First-principles data

When Co2 Ga5 Zr1 (space group I4/mmm, #139) is calculated with r²SCAN, the NN Co–Ga separation is 2.37 Å and the NN Zr–Ga separation is 2.79 Å.
When Ru1 V8 (space group I4/mmm, #139) is calculated with r²SCAN, the V–V nearest-neighbor distance is 2.56 Å and the NN V–Ru separation is 2.58 Å.
When 2H-LiTaSe2 is calculated with r²SCAN, the NN Ta–Se separation is 2.61 Å and the NN Li–Se separation is 2.67 Å.
We ran r²SCAN+U on Fe1 O8 P2 Ti1 (space group P1, #1) and found that its NN P–O separation is 1.48 Å, its NN Ti–O separation is 1.86 Å and its NN Fe–O separation is 1.99 Å.
When Cr2 Si2 U1 (space group I4/mmm, #139) is calculated with r²SCAN, the Si–Si nearest-neighbor distance is 2.36 Å, the NN Cr–Si separation is 2.47 Å and the NN U–Si separation is 3.09 Å.
When Ti4Fe5Al (space group P4/mmm) is calculated with r²SCAN, the NN Ti–Fe separation is 2.48 Å and the NN Fe–Al separation is 2.52 Å.
When Al2 Y2 Zn1 (space group P4/mbm, #127) is calculated with r²SCAN, the Al–Al nearest-neighbor distance is 2.65 Å, the NN Zn–Al separation is 2.67 Å and the NN Y–Al separation is 3.02 Å.
When As1 Cr6 Ga1 (space group R-3, #148) is calculated with r²SCAN, the Cr–Cr nearest-neighbor distance is 2.44 Å, the NN Cr–As separation is 2.63 Å and the NN Cr–Ga separation is 2.63 Å.
When Ca2Ga3 (space group Fdd2) is calculated with r²SCAN, the Ga–Ga nearest-neighbor distance is 2.61 Å and the NN Ca–Ga separation is 3.05 Å.
When C6H4AgN3O3 (space group P21/c) is calculated with r²SCAN+rVV10, the NN C–H separation is 1.08 Å, the NN C–N separation is 1.15 Å, the NN O–N separation is 1.25 Å and the NN Ag–N separation is 2.21 Å.
When WRh5Pt6 (space group Immm) is calculated with r²SCAN, the NN Rh–Pt separation is 2.67 Å, the Rh–Rh nearest-neighbor distance is 2.69 Å, the NN W–Rh separation is 2.69 Å and the Pt–Pt nearest-neighbor distance is 2.73 Å.
When Fe1 O10 P2 V2 (space group P21/c, #14) is calculated with r²SCAN+U, the NN P–O separation is 1.52 Å, the NN V–O separation is 1.65 Å and the NN Fe–O separation is 2.08 Å.
When Sc5Zr5Bi6 (space group Amm2) is calculated with r²SCAN, the NN Sc–Bi separation is 2.91 Å, the NN Zr–Bi separation is 2.95 Å and the Zr–Zr nearest-neighbor distance is 2.95 Å.
We ran r²SCAN on Ag1 S3 Sn1 Y1 (space group P21/m, #11) and found that its NN Ag–S separation is 2.51 Å, its NN Y–S separation is 2.66 Å and its NN Sn–S separation is 2.76 Å.
When Ce1 Pb2 Te6 Tl3 (space group C2/m, #12) is calculated with r²SCAN+rVV10, the NN Ce–Te separation is 3.08 Å, the NN Pb–Te separation is 3.22 Å and the NN Tl–Te separation is 3.31 Å.
We ran r²SCAN on Mo2 Nb1 Ta2 Ti4 (space group P-1, #2) and found that its NN Ti–Mo separation is 2.68 Å, its NN Ta–Mo separation is 2.69 Å and its NN Ta–Nb separation is 2.80 Å.